Computed values

Nb6InGa (Pm-3), +2.4% uniaxial strain along [111] | DFT-HSE06 (remark: doubtful: the cells may differ in a second way, such as a distortion that only some of them made, so their differences needn't come from the stated change) | electronic DOS in a window of about ±0.2 eV centered on the Fermi energy 0.849 states/eV per atom
CoPdAuAgSn4 (Cm) | PET-OMat-S (machine-learned potential) (remark: without LO-TO splitting) | maximum zone-center phonon frequency (no LO-TO splitting) 199 cm^-1
Sc2FeCo3 (R-3m), (0001) in-plane biaxial strain of -1.6% | DFT-r2SCAN (remark: doubtful) | mean atomic volume 13.6 Å³ per atom
IrGe4 (P3121), (0001) in-plane biaxial strain of -1.5% | DFT-r2SCAN | strain perpendicular to the (0001) plane 0.939 %